Calculated properties

1. SrCa₅Se₆ (010) (space group C2/m), 18.9 Å thick film: PBEsol E_vac − E_VBM 4.4 eV
2. In₄AlP₂As₃ (010) (space group Cm), 8.4 Å thick film: HSE06 E_vac − E_VBM 5.6 eV
3. Rb₂VF₂Cl₄ (110) (space group C2/m), 11.2 Å thick film: PBEsol E_vac − E_VBM 5.5 eV
4. heterogenite-3R (HCoO₂), (112̄0)-oriented surface, 11.4 Å thick film: HISS E_vac − E_VBM 7.2 eV
5. SrScSb (100) (space group P4/nmm), 6.8 Å thick film: MGGAC E_vac − E_VBM 3.4 eV
6. MnHfF₆ (101̄0) (space group R3̄), 6.7 Å thick film: PBEsol+U E_vac − E_VBM 7.8 eV
7. Pd₂SeS₃ (100) (space group P2₁), 5.8 Å thick film: MS-PBEl E_vac − E_VBM 5.4 eV
8. Rb₂NaRhCl₆ (101̄0) (space group P3̄m1), 12.0 Å thick film: HSE06 E_vac − E_VBM 6.5 eV